Computed values

compound  symmetry  system  theory  remark  result
theta-CuAl2  I4/mcm  -  DFT (r2SCAN)  not checked against measurements  G/A (ballistic) across (001) 1.10 ×10¹⁵ S/m²; G/A (ballistic) across (100) 0.932 ×10¹⁵ S/m²; G/A (ballistic) across (110) 0.895 ×10¹⁵ S/m²; G/A (ballistic) across (101) 0.978 ×10¹⁵ S/m²; G/A (ballistic) across (111) 0.971 ×10¹⁵ S/m²; ⟨G/A⟩ in the ballistic limit, averaged over all plane normals 0.960 ×10¹⁵ S/m²
HfZrO4  Pc  interstitial H next to interstitial H, polar orthorhombic phase, Hf and Zr in alternate (001) planes, charge -1, spin 1/2, about C1 symmetry, nucleus: Hf with 7 O at 2.06 to 2.24 Å, 6.36 Å from the atom with the most spin, mean of 2 alike  DD-PBE0 on HSE06 geometries  hardly checked against measurements for such a metal; this charge is never the stable one; the isotropic part lacks core polarization  A_iso(¹⁷⁷Hf) 17.5 MHz; axial hyperfine constant b of hafnium-177 with A∥ = a + 2b 0.51 MHz
silicon (Si)  Fd-3m  intrinsic stacking fault (ISF) on (111), p-type, carrier concentration 10×10²⁰ cm⁻³  HSE06 on r²SCAN geometries  not checked against measurements  fault energy per unit area 40.0 mJ/m²
loss of H⁺ from the neutral complex [Co(C4H4O6)(H2O)3] to give [Co(C4H3O6)(H2O)3]⁻ in water  -  ligand, in any protonation state: L-tartrate  LC-ωPBE-D3(BJ)/SMD//B3LYP-D4 with no outer waters and a literature proton hydration energy  the same calculation in ωB97M-V/SMD missed its lab check; the method's mean absolute error on like measurements is 4.1 log units  pKa (25 °C) 13.2
near-interface Si dangling bond with three C back-bonds at SiO2/4H-SiC(1-100)  -  0.4 Å into the 4H-SiC from interface 2  HISS  one site in one model; a nearby site is lower; a lower state of another sort isn't counted; the same calculation in HSE06 failed its lab check  effective Hubbard correlation energy U of the defect at charge 0 0.63 eV
gas-phase reaction Ti(NHtBu)(OMe)3 → Ti(OMe)3 + NHtBu  -  -  ωB97M(2)//PBE0-D3(BJ)  not checked against measurements  BDE at 298 K 325.5 kJ/mol
anatase TiO2 with 2 La for Ti and 1 O vacancy in 8 formula units  -  lowest arrangement found, stress-free, space group P1, the ideal anatase cell's axes a ≤ b  DFT (PBEsol)  not checked against measurements; the anatase cell is probably only metastable; the anatase cell is partly reconstructed  lattice parameter along the a axis 3.735 Å; lattice parameter b 3.985 Å; lattice parameter c 10.850 Å; volume per formula unit 39.66 Å^3; max(abs(α − 90°), abs(β − 90°), abs(γ − 90°)) 9.5 °
OH-terminated amorphous HfO2 (6.7 OH nm⁻²)  -  reaction Ru(tmm)(CO)3 → Ru(tmm)(CO)2* + CO (Ru(tmm)(CO)3 = tricarbonyl(trimethylenemethane)ruthenium) at a full inhibitor layer of (dimethylamino)trimethylsilane (bound by SiMe3(NMe2) + H* → SiC3H9* + C2H7N; 2.5 per nm²), less one molecule per cell,, lateral cell area 1.19 nm², under 10 Pa of gas  transition-state theory on optB88-vdW//r²SCAN+rVV10  not checked against measurements; an unconfirmed saddle; one patch of a glass that a learned potential made; the top may be a constrained point on the way into the layer; with estimated vibrations  log10 of the net rate per site in s⁻¹ at 150 °C, ignoring competing reactions -12.5; log10 of the net rate per site in s⁻¹ at 250 °C, ignoring competing reactions -10.2; log10 of the net rate per site in s⁻¹ at 350 °C, ignoring competing reactions -8.6
Hf0.5Zr0.5O2 (orthorhombic, (100) orientation) on Al2O3 (amorphous)  -  Al atom (bonded to 5 O at 1.80 to 1.93 Å; 0.8 Å into the amorphous Al2O3 from the interface) in a stack  r²SCAN ΔSCF on HSE06 geometries  atoms' shifts narrowly missed their lab check; one small model of the interface; the alloy is an ordered stand-in; the frozen core made Al's shifts 12% off in test molecules  Al 2p core-electron binding energy shift (ΔCEBE), with the a-Al2O3 interior average set to zero -0.05 eV
dissociative electron attachment to gas-phase HfCl(NH2)2 forming NH2⁻ and HfCl(NH2)  -  -  r²SCAN-D4//ωB97X-D3(BJ)  not checked against measurements; the spin-orbit correction may lower a closed shell slightly too much  0 K thermochemical threshold energy 4.04 eV
2H-WSe2 (P63/mmc) with As on 6.25% of the Se sites (2.0×10²¹ cm⁻³)  -  bulk layered crystal, periodic array of neutral dopants, at the undoped r2SCAN+rVV10 lattice, site symmetry 3m  r²SCAN+rVV10  not checked against measurements  mean bond distance between the arsenic atom and its first neighbours 2.531 Å; As displacement from the substitutional site 0.06 Å; mean NN distance d_NN of the replaced atom (undoped host) 2.533 Å
clean (111) surface of Cu2O  -  surface Cu atom (bonded to O, and to Cl of the adsorbate; 0.7 Å below the adsorbate-free surface's top heavy atom; one of 3 alike) beside the adsorbed product of the step HfCl4 → HfCl3* + Cl*, θ = 0.81 nm⁻²  r²SCAN ΔSCF on r²SCAN+rVV10 geometries  its lab check passed, but had no case like this; another termination may be more stable; the surface is metastable, as it has a lower form; the product may have lower forms; less sure for a transition metal in a compound  initial-state contribution to the substrate-referenced copper 2p3/2 binding-energy shift -0.29 eV
gas-phase reaction Hf(MeCp)2Me(OMe) → Hf(MeCp)2HMe + HCHO  -  -  ωB97M(2)//PBE0-D3(BJ)  not checked against measurements  Δ‡H at 298 K (one step) 236.8 kJ/mol
Pca2_1 ZrO2 (101) slab in vacuum (8 cation layers)  -  P_s along c, 1 × (OH⁻ on the + face, H⁺ on the − face) adsorbed per cell of area 37 Å²  r²SCAN+rVV10  the same calculation in HSE06 missed its lab check; sensitive to the arrangement of H; the k-mesh can miss a band edge  bulk-referenced IP on the positive side of the polarization 6.24 eV; bulk-referenced ionization potential of the negatively polarized surface 6.19 eV
transition state of the gas-phase protolysis Ir(C2H4)2Cp + HCOOH → Ir(C2H4)2(HCOO) + CpH  -  singlet PES  ωB97X-D3(BJ)  -  abs(ν_imag) 1572 1/cm; total Hirshfeld charge of the reactant 1 fragment 0.04 e
CH3COH* → CH3CO* + H* on Rh(111)  -  -  harmonic transition-state theory on RPBE//rev-vdW-DF2  -  log10 k_f(200 °C) in s⁻¹ 9.3; log10 k_f(300 °C) in s⁻¹ 10.0; log10 k_f(400 °C) in s⁻¹ 10.4; base-10 logarithm of the per-site reverse rate constant in s⁻¹ at 300 °C and unit coverages 5.4